An O atom (bonded to 3 In and 1 Zn; 2.86 Å from the defect) at an O vacancy holding two H (charge +2; as one H on metal and a hydroxyl; the missing O was bonded to 1 In and 2 Zn; nearest metals Zn at 1.9 Å, In at 2.2 Å, Zn at 2.4 Å, In at 3.1 Å and Zn at 3.6 Å) in amorphous oxide with a metal composition of In:Ga:Zn = 2:1:3 was studied in HSE06 on r²SCAN geometries (remark: such values missed their lab check; a learned potential made the glass), where its ¹⁷O QCC (C_Q) equals 3.71 MHz. Within LAK on r²SCAN geometries, an O atom (bonded to 2 In, 1 Ga and 1 Zn; 2.98 Å from the defect) at an O vacancy (charge +2; the missing O was bonded to 3 In and 1 Zn; nearest metals Zn at 2.1 Å, In at 2.2 Å, In at 2.8 Å, In at 2.9 Å and Ga at 3.1 Å) in amorphous oxide with a metal composition of In:Ga:Zn = 2:1:1 (remark: such values missed their lab check; a learned potential made the glass; includes a lasting rearrangement of the glass) is found to have a ¹⁷O QCC (C_Q) of 2.03 MHz. An O atom (bonded to 1 In and 2 Zn; 3.70 Å from the defect) at an O vacancy (charge 0; the missing O was bonded to 1 In and 3 Zn; nearest metals Zn at 1.8 Å, In at 1.9 Å, Zn at 2.3 Å and Zn at 2.7 Å) in amorphous InGaZnO4 of low density (5.24 g/cm³) was studied in LAK on r²SCAN geometries (remark: such values missed their lab check; a learned potential made the glass; the sign means little, as η is near 1), where its ¹⁷O QCC (C_Q) equals 4.04 MHz. Within HSE06 on r²SCAN geometries, an O atom (bonded to 2 In and 2 Ga; 2.97 Å from the defect) at an O vacancy holding one H (charge +1; as H on metal; the missing O was bonded to 1 In and 3 Ga; nearest metals Ga at 2.1 Å, Ga at 2.1 Å, In at 2.2 Å, Ga at 2.4 Å and Ga at 3.2 Å) in amorphous In-Ga oxide (In:Ga = 1:2) (remark: such values missed their lab check; a learned potential made the glass) is found to have a ¹⁷O QCC (C_Q) of 3.84 MHz.